First-principles data

cubic double perovskite barium zinc tungstate, neutral vacant O site, 30-atom cell by DFT-r2SCAN -> mean outward NN displacement Δr around the defect -0.306 Å, maximum host-atom displacement 0.654 Å
tetragonal YNb2Al4 in I4/mmm, neutral Nb on the Al site, 28-atom cell by DFT-r2SCAN -> mean outward NN displacement Δr around the defect 0.000 Å, maximum host-atom displacement 0.122 Å
orthorhombic WMo11 in Immm, neutral vacant Mo site (site 2 of 5), 24-atom cell by DFT-r2SCAN -> mean outward NN displacement Δr around the defect -0.019 Å, maximum host-atom displacement 0.028 Å
La8PtAs3Te4 in R-3m, neutral Te vacancy (site 2 of 2), 32-atom cell by DFT-r2SCAN -> mean outward NN displacement Δr around the defect -0.019 Å, maximum host-atom displacement 0.067 Å
tetragonal ScHfAg4 in P4/mmm, neutral Ag on the Sc site, 24-atom cell by DFT-r2SCAN -> mean outward NN displacement Δr around the defect -0.006 Å, maximum host-atom displacement 0.011 Å
trigonal CaTlSbCl6 in P312, neutral vacant Cl site, 27-atom cell by DFT-r2SCAN -> mean outward NN displacement Δr around the defect -0.011 Å, maximum host-atom displacement 0.310 Å
tetragonal Ca2Ag5Zn2 in P4/mmm, neutral Zn on the Ca site (12-fold site), 36-atom cell by DFT-r2SCAN -> mean outward NN displacement Δr around the defect -0.131 Å, maximum host-atom displacement 0.134 Å
orthorhombic Ga5AlP4Sb2 in Pmm2, neutral vacant Al site, 48-atom cell by DFT-r2SCAN -> mean outward NN displacement Δr around the defect -0.034 Å, maximum host-atom displacement 0.097 Å
trigonal Ta2Mo2S3Se5 in P3m1, neutral vacant Ta site (next to 3 S and 3 Se), 36-atom cell by r2SCAN+rVV10 -> mean outward NN displacement Δr around the defect 0.545 Å, maximum host-atom displacement 1.618 Å
tetragonal Hf4NbZn5 in P4/mmm, neutral vacant Zn site (site 3 of 3), 40-atom cell by DFT-r2SCAN -> mean outward NN displacement Δr around the defect -0.048 Å, maximum host-atom displacement 0.098 Å
orthorhombic Pd8InSn2 in Immm, neutral vacant Sn site, 33-atom cell by DFT-r2SCAN -> mean outward NN displacement Δr around the defect -0.090 Å, maximum host-atom displacement 0.191 Å
orthorhombic Ti5Ge2Si in Fmmm, neutral Ge on the Ti site (14-fold site), 32-atom cell by DFT-r2SCAN -> mean outward NN displacement Δr around the defect 0.029 Å, maximum host-atom displacement 0.196 Å
triclinic Nb5C2 in P-1, neutral vacant Nb site (site 1 of 3), 28-atom cell by DFT-r2SCAN -> mean outward NN displacement Δr around the defect -0.055 Å, maximum host-atom displacement 0.090 Å
tetragonal V14MoIr in P4/mmm, neutral vacant vanadium site (site 1 of 5), 32-atom cell by DFT-r2SCAN -> mean outward NN displacement Δr around the defect -0.112 Å, maximum host-atom displacement 0.117 Å
monoclinic Au8Al in C2/m, neutral vacant Au site (site 1 of 3), 27-atom cell by DFT-PBEsol -> mean outward NN displacement Δr around the defect -0.059 Å, maximum host-atom displacement 0.173 Å
hexagonal Ir3Ni in P-6m2, neutral Ni on the Ir site (next to 12 Ir), 36-atom cell by DFT-r2SCAN -> mean outward NN displacement Δr around the defect -0.018 Å, maximum host-atom displacement 0.022 Å
tetragonal NbNiSi2 in P4/nmm, neutral Si on the Nb site, 32-atom cell by DFT-PBEsol -> mean outward NN displacement Δr around the defect -0.012 Å, maximum host-atom displacement 0.057 Å
cubic ScRhZn4 in F-43m, neutral Rh on the Zn site, 24-atom cell by DFT-r2SCAN -> mean outward NN displacement Δr around the defect 0.017 Å, maximum host-atom displacement 0.128 Å
monoclinic Cu2HgBr3I in Cm, neutral Br on the I site, 35-atom cell by DFT-r2SCAN -> mean outward NN displacement Δr around the defect -0.046 Å, maximum host-atom displacement 0.073 Å
rhombohedral La8Ir3Te4Se in R-3m, neutral Se on the Ir site, 32-atom cell by DFT-r2SCAN -> mean outward NN displacement Δr around the defect 0.140 Å, maximum host-atom displacement 0.228 Å
orthorhombic RbLiAg2Br4 in I222, neutral Ag on the Rb site, 32-atom cell by DFT-r2SCAN -> mean outward NN displacement Δr around the defect -0.197 Å, maximum host-atom displacement 0.524 Å
tetragonal CsK2PdF5 in P4/mbm, neutral Cs on the K site, 36-atom cell by DFT-HSE06 -> mean outward NN displacement Δr around the defect 0.136 Å, maximum host-atom displacement 0.198 Å
tetragonal ZrPd9Sb2 in P4/mmm, neutral vacant Pd site (site 1 of 4), 24-atom cell by DFT-r2SCAN -> mean outward NN displacement Δr around the defect -0.032 Å, maximum host-atom displacement 0.051 Å
tetragonal TaNb2Mn3 in P4/mmm, neutral Nb on the Ta site, 24-atom cell by DFT-r2SCAN -> mean outward NN displacement Δr around the defect 0.001 Å, maximum host-atom displacement 0.005 Å
monoclinic Mg7ZnO8 in Cm, neutral vacant O site (site 2 of 8), 32-atom cell by DFT-HSE06 -> mean outward NN displacement Δr around the defect -0.066 Å, maximum host-atom displacement 0.264 Å
Nb4GeSe8 in P-1, neutral Ge-on-Nb antisite (site 1 of 2), 26-atom cell by r2SCAN+rVV10 -> mean outward NN displacement Δr around the defect 0.068 Å, maximum host-atom displacement 0.322 Å
MgLaNO in Pmc21, neutral O vacancy, 32-atom cell by DFT-HSE06 (remark: doubtful: the result may have an error that comes from the set-up or the analysis) -> mean outward NN displacement Δr around the defect 0.011 Å
monoclinic CsNiC3N3S3 in P21/c, neutral vacant C site (site 3 of 3), 44-atom cell by DFT-HSE06 -> mean outward NN displacement Δr around the defect 0.002 Å, maximum host-atom displacement 1.283 Å
cubic MnCu3Te4 in P-43m, neutral Cu on the Mn site, 32-atom cell by DFT-PBEsol -> mean outward NN displacement Δr around the defect 0.003 Å, maximum host-atom displacement 0.069 Å
hexagonal Nb2PtGa3 in P63/mmc, neutral vacant Nb site, 36-atom cell by DFT-r2SCAN -> mean outward NN displacement Δr around the defect 0.002 Å, maximum host-atom displacement 0.056 Å
monoclinic CuGaW2O8 in C2/c, neutral vacant Cu site, 48-atom cell by DFT-r2SCAN -> mean outward NN displacement Δr around the defect 0.067 Å, maximum host-atom displacement 0.100 Å
monoclinic Hf3Cu6Ga5 in C2/m, neutral vacant Hf site (12-fold site), 28-atom cell by DFT-r2SCAN -> mean outward NN displacement Δr around the defect -0.012 Å, maximum host-atom displacement 0.063 Å